DFT results

Formula & Space group & Case & Method & Density of states within about 0.2 eV of the Fermi energy [states/eV per atom] & Strain energy Es [meV/atom] & Mean in-plane stress (negative in compression) [GPa] \\
\hline
Pd2GeSi & Pmn21 & -0.75% biaxial strain in the (001) plane & DFT (PBEsol) & 0.252 & 1.160 & -1.542 \\